- CaCdSi2O6 (C2/c): DFT-r2SCAN (remark: without LO-TO splitting) highest phonon wavenumber at q = 0 (without LO–TO splitting) 1066 cm-1